When diiron silicide (space group P-3m1) (sheared by +2.25% between the [0001] and [11-20] axes) is calculated with PBEsol+SOC, the density of states within about 0.2 eV of the Fermi level is 0.592 states/eV per atom, the largest spin moment on one atom is 2.513 μB and the largest orbital moment on one atom, in size is 0.044 μB.
We ran PBEsol on PdSeO4 (space group C2/c) (on the lattice of PdSO4) and found that its mean distance to the nearest neighbour is 1.736 Å and its mean distance from the Se site to its 4 nearest neighbours is 1.687 Å.
When Na3Ba2CaP2Bi (space group Amm2) is calculated with HSE06, the computed smallest direct gap is 1.337 eV.
We ran r2SCAN on orthorhombic ruthenium diboride (sheared by +1.5% between the [001] and [100] axes) and found that its density of states within about 0.2 eV of the Fermi level is 0.190 states/eV per atom, its energy relative to the unstrained cell is 0.703 meV/atom and its shear stress is 1.678 GPa.
We ran vdW-DF3-opt1 on Ga5NP4 (space group Imm2) and found that its computed band gap is 0.21 eV.
We ran PET-OMat-S (machine-learned potential) on Al4Cu2Ir (space group Cmmm) (remark: without LO-TO splitting) and found that its top optical phonon is 383 cm-1.
When BiAu4In4Sb3 (space group P-43m) is calculated with PBEsol (remark: without LO-TO splitting), the top optical phonon is 138 cm-1.
We ran HSE06+D3 on Ba4Cl3FAt4 (space group I-42m) and found that its computed smallest direct gap is 4.280 eV.
When lanthanum yttrium oxide (space group P-3m1) (P = 5 GPa) is calculated with evGW@r²SCAN, the computed band gap is 6.15 eV.
We ran PBEsol on SrCaMn4P4 (space group Cmmm) and found that its density is 5.043 g/cm³, its mean distance to the nearest neighbour is 2.398 Å, its lattice constant a is 5.351 Å, its lattice constant b is 10.84 Å, its lattice constant c is 5.352 Å and its mean distance from Ca to its 16 nearest neighbours is 3.191 Å.
When Hg2Zn3MgO6 (space group Pm) is calculated with PBEsol, the energy of formation is -1.26 eV/atom.
When AlBN2 (space group Pmc21) (-3.6% biaxial strain in the (100) plane, other dimensions held) is calculated with r2SCAN, the computed smallest direct gap is 5.329 eV.
We ran PET-OMat-S (machine-learned potential) on scandium niobate (space group C2/c) and found that its lowest optical phonon at the zone centre (negative if imaginary) is 118.2 cm⁻¹, its mean lattice thermal conductivity at 300 K is 3.079 W/(m K) and its mean lattice thermal conductivity at 300 K with a single isotope of each element is 3.080 W/(m K).
When K2Cs2OAt2 (space group I4/mmm) (same cell size and shape as Cs2Rb2OAt2) is calculated with r2SCAN (remark: without LO-TO splitting), the top optical phonon is 277 cm-1.
We ran HSE06 on ZnCaK2F6 (space group Fm-3m) (remark: without LO-TO splitting) and found that its top optical phonon is 509 cm-1.
When Al3PdSr (space group I4mm) is calculated with PET-OMat-S (machine-learned potential) (remark: without LO-TO splitting), the top optical phonon is 288 cm-1.